| Compound | Symmetry | Method | m*h,∥c [m0] | Hole mass along the b-axis [m0] | mh* along a [m0] |
|---|---|---|---|---|---|
| Ba2HfSe3S | Immm | r2SCAN+rVV10 | 0.49 | 1.2 | 1.7 |